Calculations on the reaction CH3CH2I* → C2H5* + I* on Ir(111) precovered with 1.9 (Cp) per nm² (1.61 nm² cell) with harmonic transition-state theory on rev-vdW-DF2 (remark: this method missed its lab check on clean surfaces' barriers; the layer has a lower arrangement that the search missed; further bonds break past the saddle) yield a log10 of the rate constant of the forward reaction in s⁻¹ at 200 °C of 10.8, a log10 of the rate constant of the forward reaction in s⁻¹ at 300 °C of 11.2, a log10 of the rate constant of the forward reaction in s⁻¹ at 400 °C of 11.5 and a log10(k_rev/s⁻¹) at 300 °C, per site at unit coverages of -0.4.
With harmonic transition-state theory on r²SCAN+rVV10//rev-vdW-DF2, we obtain for the reaction MoCp(CO)2(NO)* + O* → MoCp(CO)(NO)* + CO2* on Mo(321) precovered with 10.8 O per nm² (1.67 nm² surface supercell) (remark: the same calculation in rev-vdW-DF2 missed its lab check on clean surfaces' barriers; the barrier may be too high, as the path starts above the reactants' lowest state; the layer rearranges into a higher form than its reference, and a lower one may exist; may be too fast, as any rise to the separated fragments isn't counted) a log10 of the forward rate constant in s⁻¹ at 200 °C, per site at unit coverages of -19.3, a log10 of the forward rate constant in s⁻¹ at 300 °C, per site at unit coverages of -13.7 and a log10 of the forward rate constant in s⁻¹ at 400 °C, per site at unit coverages of -9.7.
Calculations on the reaction SiH2I2* → SiH2I* + I* on Si-terminated tetragonal MoSi2(112) precovered with 3.6 (Cp) per nm² (1.65 nm² surface supercell) with harmonic transition-state theory on rev-vdW-DF2 (remark: this method missed its lab check on clean surfaces' barriers; the layer rearranges into a higher form than its reference, and a lower one may exist; the search may have missed a lower arrangement of the layer) yield a log10 of the rate constant of the forward reaction in s⁻¹ at 200 °C of 0.9, a log10 of the rate constant of the forward reaction in s⁻¹ at 300 °C of 2.9, a log10 of the rate constant of the forward reaction in s⁻¹ at 400 °C of 4.3, a log10(k_rev/s⁻¹) at 300 °C, per site at unit coverages of 4.3 and a log10 of the probability of reaction per impinging gas molecule at 300 °C, provided the layer does not block it of -10.7.
Calculations on the reaction Rh(hfac)(CO)2* → Rh(CO)2* + hfac* on Rh(111) precovered with 5.7 CO per nm² (1.57 nm² cell, hfac: hexafluoroacetylacetonate) with harmonic transition-state theory on optB88-vdW//rev-vdW-DF2 (remark: the same calculation in rev-vdW-DF2 missed its lab check on clean surfaces' barriers; the barrier may be too high, as the path starts above the reactants' lowest state; may be too fast, as any rise to the separated fragments isn't counted) yield a log10 of the rate constant of the forward reaction in s⁻¹ at 200 °C of 2.0, a log10 of the rate constant of the forward reaction in s⁻¹ at 300 °C of 3.8, a log10 of the rate constant of the forward reaction in s⁻¹ at 400 °C of 5.0 and a log10 of the probability of reaction per impinging gas molecule at 300 °C, provided the layer does not block it of 0.0.
Calculations on the splitting of Co(CO)3(NO)* into Co(CO)3* and NO* on the silicon-terminated (111) face of CoSi2 already carrying 8.1 adsorbed chlorine atoms per square nanometer (1.12 nm² surface supercell) with harmonic transition-state theory on optB88-vdW//rev-vdW-DF2 (remark: the same calculation in rev-vdW-DF2 missed its lab check on clean surfaces' barriers; the surface itself rearranges; only an estimate, as no saddle converged; may be too fast, as any rise to the separated fragments isn't counted) yield a log10 of the rate constant of the forward reaction in s⁻¹ at 200 °C of -11.8, a log10 of the rate constant of the forward reaction in s⁻¹ at 300 °C of -7.4, a log10 of the rate constant of the forward reaction in s⁻¹ at 400 °C of -4.3 and a log10 of the probability of reaction per impinging gas molecule at 300 °C, provided the layer does not block it of -20.7.
Calculations on the reaction Al(CH3)2Cl* + CuCl* → Al(CH3)2Cl2* + Cu* on Al/Cu-terminated θ-CuAl2(101) with harmonic transition-state theory on rev-vdW-DF2 (remark: this method missed its lab check on barriers; the surface itself rearranges; the path's real top is probably higher; only an estimate, as no saddle converged) yield a log10 of the forward rate constant in s⁻¹ at 200 °C, per site at unit coverages of 7.3, a log10 of the forward rate constant in s⁻¹ at 300 °C, per site at unit coverages of 8.1, a log10 of the forward rate constant in s⁻¹ at 400 °C, per site at unit coverages of 8.7 and a log10(k_rev/s⁻¹) at 300 °C, per site at unit coverages of 10.0.
With harmonic transition-state theory on rev-vdW-DF2, we obtain for the dissociation of adsorbed cyclo[CH2CH2CHCHCH] into adsorbed cyclopentadiene and H on the Al-terminated (100) surface of NiAl (remark: this method missed its lab check on barriers; the barrier may be too low, as DFT didn't follow the whole path) a log10 of the rate constant of the forward reaction in s⁻¹ at 200 °C of 5.4, a log10 of the rate constant of the forward reaction in s⁻¹ at 300 °C of 6.8, a log10 of the rate constant of the forward reaction in s⁻¹ at 400 °C of 7.8 and a log10(k_rev/s⁻¹) at 300 °C, per site at unit coverages of 2.2.
With harmonic transition-state theory on r²SCAN+rVV10//rev-vdW-DF2, we obtain for the cleavage reaction N2H4(a) → 2 NH2(a) on the PF3-covered Ru(0001) facet (2.9 PF3 per square nanometre) (1.02 nm² surface supercell) (remark: the same calculation in rev-vdW-DF2 missed its lab check on clean surfaces' barriers) a log10 of the rate constant of the forward reaction in s⁻¹ at 200 °C of 8.2, a log10 of the rate constant of the forward reaction in s⁻¹ at 300 °C of 9.1, a log10 of the rate constant of the forward reaction in s⁻¹ at 400 °C of 9.7 and a log10(k_rev/s⁻¹) at 300 °C, per site at unit coverages of -6.0.
With harmonic transition-state theory on rev-vdW-DF2, we obtain for the reaction Al(CH3CH(CH2)CH3)2* + ZrCpCl3* → Al(CH3CH(CH2)CH3)2Cl* + ZrCpCl2* on Al-terminated D023-ZrAl3(110) (remark: this method missed its lab check on barriers; only an estimate, as no saddle converged) a log10 of the forward rate constant in s⁻¹ at 200 °C, per site at unit coverages of 9.4, a log10 of the forward rate constant in s⁻¹ at 300 °C, per site at unit coverages of 10.0, a log10 of the forward rate constant in s⁻¹ at 400 °C, per site at unit coverages of 10.4 and a log10(k_rev/s⁻¹) at 300 °C, per site at unit coverages of 7.0.
Calculations on the reaction Ru(C6H6)(chd)* → Ru(chd)* + C6H6* on Al-terminated RuAl(100) precovered with 6.2 CH3 per nm² (1.61 nm² cell, chd: 1,3-cyclohexadiene) with harmonic transition-state theory on optB88-vdW//rev-vdW-DF2 (remark: the same calculation in rev-vdW-DF2 missed its lab check on clean surfaces' barriers; may be too fast, as any rise to the separated fragments isn't counted) yield a log10 of the rate constant of the forward reaction in s⁻¹ at 200 °C of -6.5, a log10 of the rate constant of the forward reaction in s⁻¹ at 300 °C of -3.3, a log10 of the rate constant of the forward reaction in s⁻¹ at 400 °C of -1.0 and a log10 of the probability of reaction per impinging gas molecule at 300 °C, provided the layer does not block it of -12.7.
Calculations on the W(110) surface reaction step Zn(C2H5)(s) + WOF4(s) → Zn(C2H5)F(s) + WOF3(s), with (s) denoting an adsorbed surface species with harmonic transition-state theory on optB88-vdW//rev-vdW-DF2 (remark: the same calculation in rev-vdW-DF2 missed its lab check on barriers; a lower path, on which other bonds change too, may exist; only an estimate, as no saddle converged) yield a log10 of the forward rate constant in s⁻¹ at 200 °C, per site at unit coverages of 1.0, a log10 of the forward rate constant in s⁻¹ at 300 °C, per site at unit coverages of 3.1 and a log10 of the forward rate constant in s⁻¹ at 400 °C, per site at unit coverages of 4.6.
With harmonic transition-state theory on rev-vdW-DF2, we obtain for the bond-breaking step that turns adsorbed SiH2Cl into adsorbed SiH2 plus chlorine adatom on Si/Ti-terminated Ti5Si3(0001) (remark: this method missed its lab check on barriers; the program warned about an electronic state; the barrier may be too low, as DFT didn't follow the whole path) a log10 of the rate constant of the forward reaction in s⁻¹ at 200 °C of 8.4, a log10 of the rate constant of the forward reaction in s⁻¹ at 300 °C of 9.1, a log10 of the rate constant of the forward reaction in s⁻¹ at 400 °C of 9.7 and a log10(k_rev/s⁻¹) at 300 °C, per site at unit coverages of 0.0.
Calculations on CH2OH* → CH2* + OH* on Al-terminated Ni2Al3(10-11) with harmonic transition-state theory on r²SCAN+rVV10//rev-vdW-DF2 (remark: the same calculation in rev-vdW-DF2 missed its lab check on barriers) yield a log10 of the rate constant of the forward reaction in s⁻¹ at 200 °C of 8.1, a log10 of the rate constant of the forward reaction in s⁻¹ at 300 °C of 9.1, a log10 of the rate constant of the forward reaction in s⁻¹ at 400 °C of 9.8 and a log10(k_rev/s⁻¹) at 300 °C, per site at unit coverages of -7.4.
With harmonic transition-state theory on rev-vdW-DF2, we obtain for SiHCl3* → SiHCl2* + Cl* over Si-terminated NbSi2(10-12) in the presence of 3.9 CH3O per nm² (1.53 nm² surface supercell) (remark: this method missed its lab check on clean surfaces' barriers; it may split as it lands; the path may rise further; only an estimate, as no saddle converged; may be too fast, as any rise to the separated fragments isn't counted) a log10 of the rate constant of the forward reaction in s⁻¹ at 200 °C of 7.8, a log10 of the rate constant of the forward reaction in s⁻¹ at 300 °C of 8.5 and a log10 of the rate constant of the forward reaction in s⁻¹ at 400 °C of 9.0.
Calculations on the reaction NiCl2* + Si* → NiCl* + SiCl* on Si-terminated NiSi2(111) precovered with 15.6 Si per nm² (1.15 nm² cell) with harmonic transition-state theory on rev-vdW-DF2 (remark: this method missed its lab check on clean surfaces' barriers; an adsorbed state may be short-lived; it may split as it lands; the surface itself rearranges; a lower path, on which other bonds change too, may exist; the path may rise further; only an estimate, as no saddle converged) yield a log10 of the forward rate constant in s⁻¹ at 200 °C, per site at unit coverages of 7.9, a log10 of the forward rate constant in s⁻¹ at 300 °C, per site at unit coverages of 8.7 and a log10 of the forward rate constant in s⁻¹ at 400 °C, per site at unit coverages of 9.3.
With harmonic transition-state theory on optB88-vdW//rev-vdW-DF2, we obtain for the surface reaction CH3CCH2_ads → CH3CCH_ads + H_ads on NiSi(010) terminated by both Ni and Si atoms (axis convention b < a < c) (remark: the same calculation in rev-vdW-DF2 missed its lab check on barriers) a log10 of the rate constant of the forward reaction in s⁻¹ at 200 °C of 6.8, a log10 of the rate constant of the forward reaction in s⁻¹ at 300 °C of 7.9, a log10 of the rate constant of the forward reaction in s⁻¹ at 400 °C of 8.7 and a log10(k_rev/s⁻¹) at 300 °C, per site at unit coverages of 5.2.
Calculations on the reaction Si2H6* → 2 SiH3* on Ni-terminated δ-Ni2Si(100) (axes b < a < c) precovered with 13.4 Si per nm² (1.05 nm² surface supercell) with harmonic transition-state theory on optB88-vdW//rev-vdW-DF2 (remark: the same calculation in rev-vdW-DF2 missed its lab check on clean surfaces' barriers) yield a log10 of the rate constant of the forward reaction in s⁻¹ at 200 °C of -1.6, a log10 of the rate constant of the forward reaction in s⁻¹ at 300 °C of 0.8, a log10 of the rate constant of the forward reaction in s⁻¹ at 400 °C of 2.5 and a log10 γ at 300 °C, γ = reaction probability per gas-surface collision of -10.0.
With harmonic transition-state theory on r²SCAN+rVV10//rev-vdW-DF2, we obtain for the step in which adsorbed CH2C(O)CHCHCHCH and adsorbed O react to give adsorbed CH2C(O)CHCHCHC and adsorbed OH on Pt(111) (remark: the same calculation in rev-vdW-DF2 missed its lab check on barriers) a log10 of the forward rate constant in s⁻¹ at 200 °C, per site at unit coverages of -1.7, a log10 of the forward rate constant in s⁻¹ at 300 °C, per site at unit coverages of 0.9, a log10 of the forward rate constant in s⁻¹ at 400 °C, per site at unit coverages of 2.7 and a log10(k_rev/s⁻¹) at 300 °C, per site at unit coverages of 0.7.
Calculations on the reaction MoO(OH)Br2* + H* → MoOBr2* + H2O* on Si-terminated Mo5Si3(110) with harmonic transition-state theory on rev-vdW-DF2 (remark: this method missed its lab check on barriers; only an estimate, as no saddle converged) yield a log10 of the forward rate constant in s⁻¹ at 200 °C, per site at unit coverages of -4.9, a log10 of the forward rate constant in s⁻¹ at 300 °C, per site at unit coverages of -1.6, a log10 of the forward rate constant in s⁻¹ at 400 °C, per site at unit coverages of 0.7 and a log10(k_rev/s⁻¹) at 300 °C, per site at unit coverages of 6.0.
With harmonic transition-state theory on optB88-vdW//rev-vdW-DF2, we obtain for the reaction Co(iPr-dad)2* → Co(iPr-dad)* + iPr-dad* on Co/Si-terminated CoSi(100) precovered with 2.6 CH3 per nm² (1.56 nm² cell, iPr-dad: 1,4-diisopropyl-1,4-diazabutadiene) (remark: the same calculation in rev-vdW-DF2 missed its lab check on clean surfaces' barriers; the program warned about an electronic state; no saddle, and the path may rise further; may be too fast, as any rise to the separated fragments isn't counted) a log10 of the rate constant of the forward reaction in s⁻¹ at 200 °C of -5.5, a log10 of the rate constant of the forward reaction in s⁻¹ at 300 °C of -2.5 and a log10 of the rate constant of the forward reaction in s⁻¹ at 400 °C of -0.4.
With harmonic transition-state theory on rev-vdW-DF2, we obtain for the reaction Al(CH3)3* → Al(CH3)2* + CH3* on Al-terminated γ-TiAl(110) precovered with 8.8 CH3 per nm² (1.37 nm² surface supercell) (remark: this method missed its lab check on clean surfaces' barriers; the surface itself rearranges; an adsorbed state may be short-lived; it may split as it lands; the layer has a lower arrangement that the search missed; the saddle has no imaginary mode on a rigid slab; the layer rearranges into a higher form than its reference, and a lower one may exist; the search may have missed a lower arrangement of the layer; may include a further rebuilding of the surface; the layer is metastable; may be too fast, as any rise to the separated fragments isn't counted) a log10 of the rate constant of the forward reaction in s⁻¹ at 200 °C of -11.9, a log10 of the rate constant of the forward reaction in s⁻¹ at 300 °C of -8.2 and a log10 of the rate constant of the forward reaction in s⁻¹ at 400 °C of -5.7.
Calculations on the surface reaction MoO2Br2_ad → MoOBr2_ad + O_ad on Si-terminated Mo3Si(110) in the presence of 7.4 coadsorbed Cl per nm² (1.35 nm² surface supercell) with harmonic transition-state theory on rev-vdW-DF2 (remark: this method missed its lab check on clean surfaces' barriers; the layer rearranges into a higher form than its reference, and a lower one may exist; the saddle has no imaginary mode on a rigid slab; may be too fast, as any rise to the separated fragments isn't counted) yield a log10 of the rate constant of the forward reaction in s⁻¹ at 200 °C of 5.2, a log10 of the rate constant of the forward reaction in s⁻¹ at 300 °C of 6.3 and a log10 of the rate constant of the forward reaction in s⁻¹ at 400 °C of 7.1.